{"compound": "AlAu11Ca", "space_group": "#12", "method": "r2SCAN meta-GGA", "mean Bader basin volume (Ca) [Å³]": 14.1, "mean Bader basin volume (Au) [Å³]": 20.3, "mean Bader basin volume (Al) [Å³]": 6.3}
{"compound": "δ-Ni2Al3", "space_group": "P-3m1", "method": "r2SCAN meta-GGA", "permittivity at 633 nm (ε1)": 2.5, "permittivity at 633 nm (ε2)": 14}
{"compound": "AgBr6Tl2V", "space_group": "#2", "method": "r2SCAN+U+rVV10", "net magnetic moment [μB/atom]": 0.00}
{"compound": "BiCoLa4Sn", "space_group": "#63", "method": "r2SCAN meta-GGA", "mean Bader charge (La) [e]": 1.25, "mean Bader charge (Co) [e]": -1.35, "mean Bader charge (Sn) [e]": -1.95, "mean Bader charge (Bi) [e]": -1.72}